Computed values

Task: estimate the EV93 result for LaAlF6 in Fm-3m.
Answer: computed lowest direct bandgap 6.311 eV

Q: What does PBE0@PBE give for NaBa2O6Br in Fm-3m (on the lattice of NaBa2O6I)?
A: The computed lowest direct bandgap is 3.246 eV.

Q: What does rMGGAC give for BaPb3S4 in Cmmm?
A: The computed lowest direct bandgap is 1.282 eV.

Q: What does LDA give for Cd5ZnS2Te4 in Cm (+3% biaxial strain in the (001) plane)?
A: The computed lowest direct bandgap is 0.249 eV.

Task: estimate the r2SCAN0 result for SnGeS4 in P-42c.
Answer: computed lowest direct bandgap 3.227 eV

Task: estimate the r2SCAN+D3(BJ) result for C16H6N4O4 in P21 (at 6 GPa).
Answer: computed lowest direct bandgap 1.438 eV

Task: estimate the evGW0@r2SCAN result for MgSn2Cl6 in C2/m.
Answer: computed lowest direct bandgap 5.327 eV

Q: What does evGW@r2SCAN give for Cd3Mg3SSe5 in P3m1?
A: The computed lowest direct bandgap is 2.755 eV.

Task: estimate the mBEEF result for K2SrCd2Te4 in C2/m (-0.8% biaxial strain in the (010) plane).
Answer: computed lowest direct bandgap 1.873 eV

Task: estimate the vdW-DF3-opt1 result for HfZrMo4O16 in C2.
Answer: computed lowest direct bandgap 2.977 eV

Task: estimate the PBEsol result for Pb4STe3 in R-3m (+3% biaxial strain in the (0001) plane).
Answer: computed lowest direct bandgap 0.390 eV

Task: estimate the LMBJ result for MgAl10O16 in R3m (+1.6% uniaxial strain along [1-100]).
Answer: computed lowest direct bandgap 6.792 eV

Task: estimate the PBEsol+D3(BJ) result for ZnInGaSe3Te in P1 (+2.4% uniaxial strain along [100], other dimensions held).
Answer: computed lowest direct bandgap 1.061 eV

Task: estimate the HSE06 result for Ti2Fe2Co2AlGa in P-4m2.
Answer: computed lowest direct bandgap 1.233 eV

Q: What does DD-PBE0 give for YAP (yttrium orthoaluminate)?
A: The computed lowest direct bandgap is 8.015 eV.

Task: estimate the PBEsol+D3(BJ) result for H4SnNI3 in R3.
Answer: computed lowest direct bandgap 1.054 eV